Calculated properties

Formula & System & Functional & Remark & Lower limit of log10(uptake rate on Si3N4 / uptake rate on SiO2) at 150 °C & Lower limit of log10(uptake rate on Si3N4 / uptake rate on SiO2) at 250 °C & Lower limit of log10(uptake rate on Si3N4 / uptake rate on SiO2) at 350 °C & Upper limit of log10 of the uptake rate on Si3N4 over that on SiO2 at 150 °C & Upper limit of log10 of the uptake rate on Si3N4 over that on SiO2 at 250 °C & Upper limit of log10 of the uptake rate on Si3N4 over that on SiO2 at 350 °C \\
\hline
amorphous Si3N4 with 4.3 NH2 and 4.3 NH per 100 Å² versus amorphous SiO2 with 4.1 OH per 100 Å² & initial uptake of tricarbonyl(trimethylenemethane)ruthenium after the inhibitor acetylacetone (enol) (100 Pa; a layer with a one-molecule gap in each cell wherever it stays), precursor at 10 Pa & transition-state theory on HSE06-D3(BJ)//r2SCAN+rVV10 (no better than guessing on published processes) & r2SCAN+rVV10 missed its lab check on sticking probabilities; first steps on ideal surfaces, not a film's selectivity; one patch of a glass that a learned potential made; the limits are for a further step that takes 1 s or no time; the reference surface relaxed to a lower form; the slab has a lower form; this approach missed its lab check on selectivity & -5.6 & -6.3 & -5.0 & -2.3 & 0.5 & 2.7 \\